{"compound": "reaction Ru(C2H5)Cp(CO)2* → Ru(C2H4)Cp(CO)2* + H* on Ru(0001) precovered with 5.0 C2H5 per nm²", "system": "1.59 nm² cell", "method": "r2SCAN+rVV10//rev-vdW-DF2", "remark": "the same calculation in rev-vdW-DF2 missed its lab check on clean surfaces' barriers; the layer rearranges into a higher form than its reference, and a lower one may exist; the search may have missed a lower arrangement of the layer; it binds differently on the clean surface", "energy of the transition state less that on the clean surface, both relative to the gas [eV]": 2.11}
{"compound": "reaction Ir(EtCp)(cod)* → Ir(cyclo[CCH2CH2CHCHCH2CH2CH])(EtCp)* + H* on Ir(111) precovered with 7.4 O per nm²", "system": "1.61 nm² cell, cod: 1,5-cyclooctadiene", "method": "r2SCAN+rVV10//rev-vdW-DF2", "remark": "the same calculation in rev-vdW-DF2 missed its lab check on clean surfaces' barriers; it binds differently on the clean surface", "energy of the transition state less that on the clean surface, both relative to the gas [eV]": 0.71}
{"compound": "reaction Rh(C2H4)2(Cp)* → Rh(C2H4)2* + (Cp)* on Rh(111) precovered with 12.7 H per nm²", "system": "1.57 nm² cell", "method": "r2SCAN+rVV10//rev-vdW-DF2", "remark": "the same calculation in rev-vdW-DF2 missed its lab check on clean surfaces' barriers; the clean surface's value is doubtful; DFT didn't follow the whole path; the saddle is mainly another motion than the bond's breaking; the slab's lower magnetic state isn't used", "energy of the transition state less that on the clean surface, both relative to the gas [eV]": 0.20}
{"compound": "the reaction SiH4* → SiH3* + H* on Mo(110) precovered with 4.5 N(CH3)2 per nm²", "system": "1.12 nm² cell", "method": "optB88-vdW//rev-vdW-DF2", "remark": "the same calculation in rev-vdW-DF2 missed its lab check on clean surfaces' barriers; the layer rearranges into a higher form than its reference, and a lower one may exist; the clean surface's value is doubtful", "energy of the transition state less that on the clean surface, both relative to the gas [eV]": 1.55}
{"compound": "reaction Ti(C6H6)2* → Ti(cyclo[CCHCHCHCHCH])(C6H6)* + H* on Si-terminated C54-TiSi2(111) precovered with 15.4 Si per nm²", "system": "1.82 nm² cell", "method": "rev-vdW-DF2", "remark": "this method missed its lab check on clean surfaces' barriers; the barrier may be too high, as the path starts above the reactants' lowest state; the layer is metastable; the barrier may be too low, as DFT didn't follow the whole path; it binds differently on the clean surface; the clean surface's cell may differ in width", "energy of the transition state less that on the clean surface, both relative to the gas [eV]": -0.21}
{"compound": "reaction Ni(CO)4* → Ni(CO)3* + CO* on Al/Ni-terminated NiAl(110) precovered with 6.4 CO per nm²", "system": "0.94 nm² cell", "method": "RPBE//rev-vdW-DF2", "remark": "it binds differently on the clean surface", "energy of the transition state less that on the clean surface, both relative to the gas [eV]": 1.18}
{"compound": "reaction Cu(dmap)2* → Cu(CH3N(CH3)CH2C(CH3)O)(dmap)* + H* on Al-terminated θ-CuAl2(001) precovered with 1.1 dmap per nm²", "system": "1.83 nm² cell, dmap: 1-dimethylamino-2-propoxide", "method": "optB88-vdW//rev-vdW-DF2", "remark": "the same calculation in rev-vdW-DF2 missed its lab check on clean surfaces' barriers; the surface itself rearranges; it binds differently on the clean surface", "energy of the transition state less that on the clean surface, both relative to the gas [eV]": 0.42}
{"compound": "reaction MoH2Cp2* → MoH2(cyclo[CCHCHCHCH])(Cp)* + H* on Si-terminated tetragonal MoSi2(112) precovered with 15.7 Si per nm²", "system": "1.65 nm² cell", "method": "optB88-vdW//rev-vdW-DF2", "remark": "the same calculation in rev-vdW-DF2 missed its lab check on clean surfaces' barriers; the barrier may be far too high, as the path may not begin at the reactant's lowest pose; the surface itself rearranges; the layer rearranges into a lower form than its reference; the search may have missed a lower arrangement of the layer; the layer is metastable; the clean surface's value is doubtful; it binds differently on the clean surface", "energy of the transition state less that on the clean surface, both relative to the gas [eV]": 0.28}